the reaction AlH(Me-amd)* → AlH* + Me-amd* on Al/Rh-terminated RhAl(110), Me-amd: N,N'-dimethylacetamidinate / harmonic transition-state theory on RPBE//rev-vdW-DF2 (remark: a much lower path may exist; DFT didn't follow the whole path) / log10 of the rate constant of the forward reaction in s⁻¹ at 200 °C: -18.6 / log10 of the rate constant of the forward reaction in s⁻¹ at 300 °C: -13.5 / log10 of the rate constant of the forward reaction in s⁻¹ at 400 °C: -10.0 / common logarithm of the rate constant of the back reaction in s⁻¹ per site, at 300 °C and unit coverages: 1.4
dissociation of adsorbed Si2H6 into adsorbed SiH3SiH2 and H on Cl-precovered Mo(110) (8.9 Cl atoms per nm²), A = 1.12 nm² / harmonic transition-state theory on optB88-vdW//rev-vdW-DF2 (remark: the same calculation in rev-vdW-DF2 missed its lab check on clean surfaces' barriers; an adsorbed state may be short-lived; the layer rearranges into a higher form than its reference, and a lower one may exist; the barrier may be far too high, as the top wasn't joined to the reactant; getting through the layer probably has a higher barrier; no saddle, as the path falls straight to the products) / log10 of the rate constant of the forward reaction in s⁻¹ at 200 °C: 1.4 / log10 of the rate constant of the forward reaction in s⁻¹ at 300 °C: 2.9 / log10 of the rate constant of the forward reaction in s⁻¹ at 400 °C: 4.0
reaction Ru(dmbd)(CO)3* + O* → Ru(dmbd)(CO)2* + CO2* on Ru(0001) precovered with 7.5 O per nm², 1.59 nm² cell, dmbd: 2,3-dimethylbutadiene / harmonic transition-state theory on r2SCAN+rVV10//rev-vdW-DF2 (remark: the same calculation in rev-vdW-DF2 missed its lab check on clean surfaces' barriers; an adsorbed state may be short-lived; the barrier may be too high, as the path starts above the reactants' lowest state; only an estimate, as no saddle converged; may be too fast, as any rise to the separated fragments isn't counted) / 200 °C forward rate constant per site at unit coverages, log10(k/s⁻¹): -20.1 / 300 °C forward rate constant per site at unit coverages, log10(k/s⁻¹): -14.1 / 400 °C forward rate constant per site at unit coverages, log10(k/s⁻¹): -9.9
the reaction Si3H8* → SiH3SiHSiH3* + H* on Si-terminated C54-TiSi2(111) precovered with 8.8 Si per nm², 1.36 nm² cell / harmonic transition-state theory on rev-vdW-DF2 (remark: this method missed its lab check on clean surfaces' barriers) / log10 of the rate constant of the forward reaction in s⁻¹ at 200 °C: 4.3 / log10 of the rate constant of the forward reaction in s⁻¹ at 300 °C: 5.6 / log10 of the rate constant of the forward reaction in s⁻¹ at 400 °C: 6.6 / common logarithm of the rate constant of the back reaction in s⁻¹ per site, at 300 °C and unit coverages: -0.1 / log10 γ at 300 °C, γ = reaction probability per gas-surface collision: -6.8
the reaction ZrCpCl2* → ZrCl2* + (Cp)* on Si-terminated ZrSi2(021) (axes c < a < b) / harmonic transition-state theory on rev-vdW-DF2 (remark: this method missed its lab check on barriers; close to its periodic image, so may depend on the cell's size; the barrier may be too low, as DFT didn't follow the whole path; a much lower path may exist) / log10 of the rate constant of the forward reaction in s⁻¹ at 200 °C: -8.1 / log10 of the rate constant of the forward reaction in s⁻¹ at 300 °C: -4.4 / log10 of the rate constant of the forward reaction in s⁻¹ at 400 °C: -1.8 / common logarithm of the rate constant of the back reaction in s⁻¹ per site, at 300 °C and unit coverages: 4.1
the reaction Me-amd* + HCOOH* → HMe-amd* + HCOO* on Rh(111), HMe-amd: N,N'-dimethylacetamidine, Me-amd: N,N'-dimethylacetamidinate / harmonic transition-state theory on optB88-vdW//rev-vdW-DF2 (remark: the same calculation in rev-vdW-DF2 missed its lab check on barriers) / 200 °C forward rate constant per site at unit coverages, log10(k/s⁻¹): 9.9 / 300 °C forward rate constant per site at unit coverages, log10(k/s⁻¹): 10.2 / 400 °C forward rate constant per site at unit coverages, log10(k/s⁻¹): 10.5 / common logarithm of the rate constant of the back reaction in s⁻¹ per site, at 300 °C and unit coverages: 8.2
formation of CH3CCH* and H* from CH3CHCH* on the Mo/N-terminated β-Mo2N(001) slab / harmonic transition-state theory on rev-vdW-DF2 (remark: this method missed its lab check on barriers) / log10 of the rate constant of the forward reaction in s⁻¹ at 200 °C: 10.7 / log10 of the rate constant of the forward reaction in s⁻¹ at 300 °C: 11.1 / log10 of the rate constant of the forward reaction in s⁻¹ at 400 °C: 11.5 / common logarithm of the rate constant of the back reaction in s⁻¹ per site, at 300 °C and unit coverages: 8.5
reaction Al(CH3CH(CH3)O)* → Al* + CH3CH(CH3)O* on Al-terminated γ-TiAl(110) / harmonic transition-state theory on RPBE//rev-vdW-DF2 (remark: the saddle has no imaginary mode on a rigid slab) / log10 of the rate constant of the forward reaction in s⁻¹ at 200 °C: 0.1 / log10 of the rate constant of the forward reaction in s⁻¹ at 300 °C: 2.2 / log10 of the rate constant of the forward reaction in s⁻¹ at 400 °C: 3.6 / common logarithm of the rate constant of the back reaction in s⁻¹ per site, at 300 °C and unit coverages: 8.4